Simulation summary

In3Ag5O4 in Cm; GGA-PBEsol; shortest bond length from Ag to its first coordination sphere 2.025 angstrom; distance from silver to the furthest atom in its first coordination sphere 2.135 angstrom
Ag3Cu3Sn2 in Pm; GGA-PBEsol; shortest bond length from Ag to its first coordination sphere 2.693 angstrom; distance from silver to the furthest atom in its first coordination sphere 3.127 angstrom
Ba2LaAg5S6 in C2/m; GGA-PBEsol; shortest bond length from Ag to its first coordination sphere 2.379 angstrom; distance from silver to the furthest atom in its first coordination sphere 2.927 angstrom
LiAg7O4 in C2/m; GGA-PBEsol; shortest bond length from Ag to its first coordination sphere 2.034 angstrom; distance from silver to the furthest atom in its first coordination sphere 2.050 angstrom
NaAg4Br5 in C2/m; GGA-PBE; shortest bond length from Ag to its first coordination sphere 2.890 angstrom; distance from silver to the furthest atom in its first coordination sphere 2.943 angstrom
Ag2TeO3 in C2/m; GGA-PBEsol; shortest bond length from Ag to its first coordination sphere 2.049 angstrom; distance from silver to the furthest atom in its first coordination sphere 2.474 angstrom
alpha-AgSbS2 in C2/c; r²SCAN; shortest bond length from Ag to its first coordination sphere 2.389 angstrom; distance from silver to the furthest atom in its first coordination sphere 2.633 angstrom
Ag11CuSn4 in Pm; GGA-PBE; shortest bond length from Ag to its first coordination sphere 2.886 angstrom; distance from silver to the furthest atom in its first coordination sphere 3.143 angstrom
Ag2H2OSe in Pm; GGA-PBEsol; shortest bond length from Ag to its first coordination sphere 2.168 angstrom; distance from silver to the furthest atom in its first coordination sphere 2.349 angstrom
Ag3Au2InSn2 in Pm; r²SCAN; shortest bond length from Ag to its first coordination sphere 2.808 angstrom; distance from silver to the furthest atom in its first coordination sphere 3.257 angstrom
Ag2Ni3Sn2 in C2/m; GGA-PBE; shortest bond length from Ag to its first coordination sphere 2.657 angstrom; distance from silver to the furthest atom in its first coordination sphere 2.877 angstrom
Ni3Ag3Sn2 in Pm; GGA-PBEsol; shortest bond length from Ag to its first coordination sphere 2.568 angstrom; distance from silver to the furthest atom in its first coordination sphere 3.230 angstrom
Hf4AuAgAl6 in C2/m; GGA-PBEsol; shortest bond length from Ag to its first coordination sphere 2.602 angstrom; distance from silver to the furthest atom in its first coordination sphere 2.608 angstrom